## CsClF6 [R-3], -0.8% biaxial strain in the (0001) plane
r2SCAN results
volume: 17.0 Å³/atom

## NaS2F2 [C2/m]
r2SCAN results
volume: 16.4 Å³/atom

## beta-AlCo
HISS results
volume: 10.9 Å³/atom

## CTe2 [Pa-3]
LDA results
volume: 30.7 Å³/atom

## ZnGa2Se4 [P-42m]
AM05 results
volume: 23.8 Å³/atom

## Bi2Te2O7 [C2/m]
LDA results
remark: doubtful: it relaxed to a cell whose proportions differ from the given one's by over 8%
volume: 15.2 Å³/atom

## MgSrPO4F [C2/c]
r2SCAN results
volume: 12.2 Å³/atom

## Sn4Ge7Si [P3m1]
MACE-MPA-0 (machine-learned potential) results
volume: 26.8 Å³/atom

## SnCoFeV [F-43m]
LDA results
volume: 12.6 Å³/atom

## SnGeSi4 [P3m1]
PET-OMAD-S (machine-learned potential) results
volume: 22.6 Å³/atom

## FrRbAg2Te2 [P-3m1]
r2SCAN results
volume: 36.8 Å³/atom

## Co2TaP2 [P-3m1]
PBEsol results
volume: 12.8 Å³/atom